{"formula": "ordered In0.75Ga0.25As", "sg": "P3m1", "xc": "PBE+D4", "remark": "doubtful: it includes the strain energy of another functional's geometry", "enthalpy of mixing ΔH_mix from the P63mc end members InAs and GaAs [meV atom⁻¹]": 23.63}